DFT results

## InGaZnO4 (amorphous, low density, 5.24 g/cm³), Ga atom (bonded to 4 O; 3.20 Å from the defect) at interstitial H (charge -1; as a hydroxyl; nearest metals Ga at 2.6 Å, In at 2.7 Å, In at 2.7 Å, In at 2.9 Å and Zn at 3.0 Å)
HSE06 on r2SCAN geometries results
remark: such values missed their lab check; a learned potential made the glass; metals trap two of the electrons, and in HSE06 such forms are almost never as stable as charge +1; includes a lasting rearrangement of the glass
quadrupole coupling C_Q of ⁷¹Ga: -15.1 MHz

## amorphous Ga2O3 (a-Ga2O3), Ga atom (bonded to 5 O; 2.70 Å from the defect) at interstitial H (charge -1; as a hydroxyl; nearest metals Ga at 2.5 Å, Ga at 2.5 Å, Ga at 2.6 Å, Ga at 2.7 Å and Ga at 2.7 Å)
HSE06 on r2SCAN geometries results
remark: such values missed their lab check; a learned potential made the glass; metals trap two of the electrons, and in HSE06 such forms are almost never as stable as charge +1; includes a lasting rearrangement of the glass
quadrupole coupling C_Q of ⁷¹Ga: 10.1 MHz